Simulation summary

compound, space group, system, theory, remark, result
"Y-doped ferroelectric HfO2 (Pca21, 6.25% cation substitution, 1.56% of O sites vacant for charge compensation) with dopants filling adjacent (001) cation planes one after another", -, "lowest unconstrained ferroelectric switching pathway identified for 32 f.u., Hf30Y2O63 supercell, zero external stress", HSE06 on r2SCAN+rVV10 geometries, -, computed bandgap (at the transition state) 5.48 eV
SiH3SiH2SiH2* fragmentation step giving SiH3SiH2* + SiH2* on a Ti5Si3(0001) slab with an Si/Ti mixed termination, -, -, rev-vdW-DF2, not checked against measurements; the program warned about an electronic state; an adsorbate has partly split, "surface reaction energy ΔE, each adsorbate in its own cell -0.80 eV"
rutile TiO2, P4_2/mnm, "Ir_Ti center, spin-polarized, total moment 2 μB at charge state +1 and 1 μB at charge state 0", hybrid DFT (HSE06), depends on the cell's size, ε(0/+) − E_v 1.55 eV; E_c − ε(0/+) 1.87 eV
amorphous Ga-Zn-O with Ga:Zn = 2:1, -, "O atom (neighbours Ga at 1.82 Å (which has 4 O), Ga at 1.83 Å (4 O), Zn at 2.03 Å (4 O)), pristine, quenched model 3, 1 eV broadening, energies calibrated against the measured ZnO peak", r2SCAN with half a core hole, such values missed their lab check; a learned potential made the glass, O K-edge absorption threshold (taken at a cross-section of 0.25 Mb) 532.62 eV; spectral centroid E_c of the oxygen K-edge absorption in the range 528 to 548 eV 539.23 eV; 1st peak energy in O K-XANES (of 3 peaks) 536.2 eV; O K-edge NEXAFS peak energy (2nd peak out of 3) 539.6 eV; photon energy at the 3rd of 3 O K-edge absorption maxima 544.4 eV
entrance-channel complex of the gas-phase Sc(NH2)2Br + NH3 → Sc(NH2)3 + HBr protolysis, -, multiplicity: singlet, ωB97M-V//ωB97X-D3(BJ), not checked against measurements, enthalpy relative to the separated reactants at 298 K -117.3 kJ mol⁻¹
monoclinic ZrO2, -, "N_O–La_Zr pair, charge -1, spin 1/2, on the O site with 4 Zr at a mean 2.21 Å, about C1 symmetry, nucleus: O with 3 Zr at 2.05 to 2.13 Å, 2.83 Å from the atom with the most spin", r2SCAN on HSE06 geometries, this charge is never the stable one; in a test radical the isotropic part was over 25% off the all-electron value, isotropic hyperfine parameter a for ¹⁷O -4.47 MHz; anisotropic ¹⁷O hyperfine coupling constant b (A∥ = a + 2b) -2.71 MHz
hexagonal wurtzite Al0.67Sc0.33N(0001) slab between the Ti-terminated (111) surfaces of two TiN electrodes shorted together, -, "8 cation planes thick, ordered alloy with zigzag chains of the minority cation, rock-salt TiN strained to the film, abrupt single-domain model, Ta replacing the metal in the electrode's first plane at the top interface, P pointing toward the top interface", r2SCAN+rVV10, not checked against measurements; the electrode is strained by up to 5.6%, mid-film out-of-plane polarization as a fraction of the bulk value 105 %
a-SiO2 surface at a coverage of 4.1 OH/nm², -, "band of the symmetric Si-C stretch of CH3 bonded to Si (mixed with the motion of the slab's own bonds; symmetric Si-O stretch of O bonded to two Si; one mode per cell) at the reacting site after the step O-H* + SiMe3(NMe2) → O-SiMe2(NMe2)* + CH4, in-plane cell area of 1.5 nm²", rev-vdW-DF2, "one small patch, and a learned potential made the glass; the product may have lower forms", average interatomic distance in the bonds that stretch 1.863 Å
unsupported 8-cation-layer Hf0.5Zr0.5O2 (100) slab cleaved from the tetragonal P42/nmc phase, -, "hkl relative to a 3.6 Å × 3.6 Å × 5.2 Å cell, alternating Hf and Zr cation planes, each surface covered with 1 HCl per 37 Å² cell", r2SCAN+rVV10, not checked against measurements, "ECN of cation layer 1 from each surface, averaged over the two sides 5.9; ECN of cation layer 2 from each surface, averaged over the two sides 7.0; ECN of cation layer 3 from each surface, averaged over the two sides 6.5; ECN of cation layer 4 from each surface, averaged over the two sides 6.7"
4H-SiC, -, "Ir_i center, polytype 4H, total charge Q = +3", DFT (r2SCAN), such values missed their lab check; the frozen core may make Si's shifts 10 to 20% too large, "initial-state Si 2p core-level binding-energy shift relative to the perfect crystal, averaged over 3 atoms 2.2 Å from the defect center 2.27 eV; initial-state Si 2p core-level binding-energy shift relative to the perfect crystal, averaged over 3 atoms 2.7 Å from the defect center 1.45 eV; initial-state Si 2p core-level binding-energy shift relative to the perfect crystal, averaged over 3 atoms 3.6 Å from the defect center 1.12 eV"
amorphous In-Ga-O with In:Ga = 2:1, -, "Ga atom (bonded to 4 O; 3.04 Å from the defect) at interstitial H (charge -1; as H on metal; nearest metals In at 1.8 Å, Ga at 2.5 Å, Ga at 2.8 Å, Ga at 2.9 Å and Ga at 3.0 Å)", HSE06 on r2SCAN geometries, such values missed their lab check; a learned potential made the glass; usually not the lowest form at this charge; includes a lasting rearrangement of the glass, ⁷¹Ga quadrupolar coupling constant C_Q 23.3 MHz
β-Ga2O3, C2/m, "Ti on Ga's site next to interstitial H, charge +1, spin 1/2, on the Ga site with 6 O at a mean 2.00 Å, about C1 symmetry, nucleus: H with 1 O at 0.98 Å, part of the defect, 2.86 Å from the atom with the most spin", PBEsol on HSE06 geometries, -, A_iso(¹H) 0.13 MHz; T(¹H) (A∥ = A_iso + 2T) 2.78 MHz; net spin within the atom's Voronoi cell 0.002 electrons
"amorphous multicomponent oxide with In, Ga and Zn cations in a mole ratio of 3:2:1", -, "O atom (bonded to 4 In; 3.85 Å from the defect) at interstitial H (charge +1; as a hydroxyl; nearest metals Ga at 2.4 Å, In at 2.6 Å, Ga at 2.7 Å, Ga at 3.1 Å and Ga at 3.2 Å)", DFT (r2SCAN), such values missed their lab check; a learned potential made the glass; includes a lasting rearrangement of the glass, nuclear quadrupole coupling constant C_Q of ¹⁷O 2.03 MHz; asymmetry parameter of the nuclear quadrupole interaction 0.66
NiSi, Pnma, "free-standing 0.67 nm thick (010) film, 4 atomic layers, with 3.5 Cl atoms/nm² adsorbed in an ordered layer on the top face", PBEsol on rescaled r2SCAN geometries, this method missed its lab check on elements' work functions, (Φ_top + Φ_bottom)/2 4.99 eV
In on W's site in amorphous W64B20N16, -, mean over sites, RPBE on r2SCAN geometries, not checked against measurements; a learned potential made the glass, E_sub with μ_In and μ_W set to the bulk elements 2.48 eV
a free-standing (101) film of 6 cation layers cut from anatase (I41/amd) TiO2, -, "2×1 cell, bare, doped with 1 Al for Ti and 1 F for O per 39 Å² cell, dopants in the outermost cation layer", r2SCAN+rVV10, not checked against measurements; the k-mesh can miss a band edge, ionisation energy I for the face near the dopant sites 7.78 eV; ionisation energy of the far face 7.70 eV; electron affinity of the surface near the dopants 5.16 eV; electron affinity (EA) at the face farther from the dopants 5.08 eV; computed bandgap (counting any surface states) 2.63 eV
amorphous Ga-Zn oxide (Ga:Zn = 1:1), -, "O atom (bonded to 1 Ga and 2 Zn; 2.90 Å from the defect) at an O vacancy holding one H (charge -1; as H on metal; the missing O was bonded to 2 Ga and 1 Zn; nearest metals Zn at 1.7 Å, Ga at 1.7 Å, Ga at 2.1 Å, Zn at 3.4 Å and Ga at 3.5 Å)", DFT (r2SCAN), "not checked against measurements; a learned potential made the glass; metals trap two of the electrons; without the cell's charged background, about 0.2 eV higher per unit of positive charge; with the core hole its sign may differ", "ΔE_B(O 1s, initial state) with respect to the pristine-film O average -0.41 eV; defect-induced initial-state shift in the O 1s binding energy of the same atom 0.04 eV"
adsorbate-free Cu(110), -, "N atom (in C2H6N; bonded to 2 C, and to 2 Cu of the surface) of the adsorbed product of the step SiMe3(NMe2) → SiMe3* + NMe2*, coverage 0.93 × 10¹⁴ cm⁻²", r2SCAN ΔSCF on r2SCAN+rVV10 geometries, not checked against measurements; the product may have lower forms, "core-level N 1s binding-energy shift (relative to N bonded to 2 C and Si in gaseous SiMe3(NMe2), after adding the adsorbate-free surface's work function) -1.58 eV; initial-state N 1s CLS (ref.: N bonded to 2 C and Si in gas-phase DMATMS, work function Φ of the adsorbate-free surface added) 1.41 eV; N 1s binding energy shift due to final-state screening (reference: nitrogen attached to 2 C and one Si in an isolated SiMe3(NMe2) molecule, after addition of the work function of the surface without adsorbate) -2.99 eV"
adsorbate-free W(110), -, "surface W atom (bonded to H and 10 W, and to C and Al of the adsorbate; 0.1 Å above the adsorbate-free surface's top heavy atom) beside intact adsorbed AlEt3, coverage 0.88 × 10¹⁴ cm⁻²", RPBE ΔSCF on r2SCAN+rVV10 geometries, "its lab check passed, but had no case like this; at best metastable, as a reacted form is lower", "W 4f7/2 core-level binding energy (CLBE, Fermi-level reference, aligned to one measured peak) 31.25 eV; W 4f7/2 CLS relative to the substrate component -0.14 eV"
hexagonal AlN (P63mc) with Y substituting for 2.78% of the Al atoms (1.3×10²¹ cm⁻³), -, "regularly spaced neutral dopants, constrained to the pristine r2SCAN cell, no SO coupling", HSE06 on r2SCAN geometries, this method missed its lab check; other states lie between the host-like edges, computed doping-induced change in the separation of the host-like conduction and valence band edges 0.006 eV
dissociation of adsorbed Nb(CH3)3Cl2 into Nb(CH2)(CH3)2Cl2* and H* on Si-terminated NbSi2(10-12) bearing 6.5 CH3 per nm², -, in-plane cell area 1.53 nm², harmonic transition-state theory on optB88-vdW//rev-vdW-DF2, "the same calculation in rev-vdW-DF2 missed its lab check on clean surfaces' barriers; the barrier may be far too high, as the path may not begin at the reactant's lowest pose; the saddle has no imaginary mode on a rigid slab; the surface itself rearranges; the layer rearranges into a higher form than its reference, and a lower one may exist; may include a further rebuilding of the surface; may be too fast, as any rise to the separated fragments isn't counted", "log10 of the reactive sticking probability at 300 °C, assuming no blocking by the layer -13.3"
Ge-site-doped SiGe (F-43m) with 7.3×10²⁰ Be atoms per cm³ (3.12% of that sublattice), -, "chemically ordered alloy, periodic neutral impurities, r2SCAN lattice of the undoped host, spin-orbit coupling neglected", DFT (r2SCAN), not checked against measurements, E_V − E_F (undoped host with the same number of holes in jellium) 0.447 eV
InN (space group P63mc) with 1.39% C occupancy of the In sites (4.5×10²⁰ C atoms per cm³), -, "neutral dopants repeated periodically, r2SCAN lattice constants of the undoped host, site symmetry m (C_s), SOC neglected", TASK on r2SCAN geometries, not checked against measurements, "shift of the lowest split CBM level upon doping -0.266 eV; fraction of conduction-band-edge spectral weight in the lowest of the split levels 10 %; conduction band edge shift ΔE_c on doping (second-lowest split level) -0.041 eV; spectral weight (split conduction band edge, 2nd-lowest level) 86 %"
Sc2Al, P63/mmc, "antisite disorder, long-range order parameter 0.76, where 1 is ordered and 0 random, atoms at rest, averaged over directions", r2SCAN + Kubo-Greenwood on PBEsol geometries, not checked against measurements, electrical resistivity in the T → 0 limit 187 μΩ cm